| crystal | system | method | remark | reaction energy (from the separated reactants to the adsorbed products) [eV] | reaction energy (from the separated reactants to the separated products) [eV] |
|---|---|---|---|---|---|
| bare TiN(100) slab | reaction [C4H9S]* + Si2Cl6 → Cl* + [C4H9S]Si(SiCl3)Cl2 at a full inhibitor layer of butanethiol (bound by BuSH → C4H9S* + ½ H2; 5.6 per nm²), less one molecule per cell,, 1.78 nm² cell | rev-vdW-DF2//r2SCAN+rVV10 | not checked against measurements; other bonds change too; the reference layer relaxed to a lower form | 0.27 | 0.76 |